When a single gas-phase pair of neutral Rh and La atoms (lowest electronic state found, relative to the separate atoms) is calculated with scalar-relativistic PBE0 (remark: not checked against measurements), the interatomic potential at 0.35 Å is 9246.7 eV, the interatomic potential at 0.4 Å is 6411.5 eV, the interatomic potential at 0.45 Å is 4622.3 eV, the interatomic potential at 0.5 Å is 3407.4 eV, the interatomic potential at 0.6 Å is 1902.4 eV and the interatomic potential at 0.7 Å is 1096.3 eV.
We ran scalar-relativistic Hartree-Fock on a single gas-phase pair of neutral Fe and Br atoms (lowest electronic state found, relative to the separate atoms) (remark: not checked against measurements) and found that its interatomic potential at 1.2 Å is 47.10 eV, its interatomic potential at 1.3 Å is 30.81 eV, its interatomic potential at 1.4 Å is 20.15 eV, its interatomic potential at 1.5 Å is 13.01 eV, its interatomic potential at 1.6 Å is 7.862 eV and its interatomic potential at 1.8 Å is 1.726 eV.
When a single gas-phase pair of neutral O and La atoms (lowest electronic state found, relative to the separate atoms) is calculated with scalar-relativistic PBE0 (remark: not checked against measurements), the interatomic potential at 1.2 Å is 13.21 eV, the interatomic potential at 1.3 Å is 3.526 eV, the interatomic potential at 1.4 Å is -2.115 eV and the interatomic potential at 1.5 Å is -5.359 eV.
When a single gas-phase pair of neutral Ar and Ti atoms (lowest electronic state found, relative to the separate atoms) is calculated with scalar-relativistic LDA (remark: not checked against measurements), the interatomic potential at 1.8 Å is 2.943 eV, the interatomic potential at 2 Å is 1.103 eV, the interatomic potential at 2.2 Å is 0.280 eV, the interatomic potential at 2.4 Å is -0.028 eV, the interatomic potential at 2.6 Å is -0.119 eV and the interatomic potential at 2.8 Å is -0.131 eV.